First-principles data

Hafnium on the silicon site in β-Si3N4 (charge -1, spin 1/2, about Cs symmetry, nucleus: Si with 4 N at 1.72 to 1.74 Å, 4.6 Å from the atom with the most spin) was studied in HSE (remark: the isotropic part lacks core polarization), where its smallest-magnitude principal value of the ²⁹Si hyperfine tensor equals -61.6 MHz, its intermediate-magnitude principal value of the ²⁹Si hyperfine tensor equals -61.8 MHz and its silicon-29 hyperfine interaction along the principal axis of strongest coupling equals -72.9 MHz. Within HSE, nitrogen at a substitutional site in Si-I (charge 0, spin 1/2, about C3v symmetry, nucleus: Si with 4 Si at 2.32 to 2.35 Å, 2.32 Å from the atom with the most spin, mean of 3 alike) (remark: the isotropic part lacks core polarization) is found to have a smallest-magnitude principal value of the ²⁹Si hyperfine tensor of 6.65 MHz, an intermediate-magnitude principal value of the ²⁹Si hyperfine tensor of 9.57 MHz and a silicon-29 hyperfine interaction along the principal axis of strongest coupling of 11.2 MHz. Within HSE, boron on the carbon site in 4H-SiC (4H polytype, charge +1, spin 1, on the quasi-cubic site of C, about Cs symmetry, nucleus: Si with 3 C at 1.86 to 1.89 Å and 1 B at 2.01 Å, 2.01 Å from the atom with the most spin, mean of 2 alike) (remark: the ground state is unsure; the isotropic part lacks core polarization) is found to have a smallest-magnitude principal value of the ²⁹Si hyperfine tensor of -12.5 MHz, an intermediate-magnitude principal value of the ²⁹Si hyperfine tensor of 15.9 MHz and a silicon-29 hyperfine interaction along the principal axis of strongest coupling of 16.4 MHz. Rhenium on the silicon site in quartz (SiO2) (space group P3221) (charge -1, spin 2, about C2 symmetry, nucleus: Si with 4 O at 1.57 to 1.63 Å, 3.31 Å from the atom with the most spin, mean of 2 alike) was studied in HSE (remark: the ground state is unsure; the isotropic part lacks core polarization), where its smallest-magnitude principal value of the ²⁹Si hyperfine tensor equals -6.90 MHz, its intermediate-magnitude principal value of the ²⁹Si hyperfine tensor equals -7.73 MHz and its silicon-29 hyperfine interaction along the principal axis of strongest coupling equals -9.33 MHz.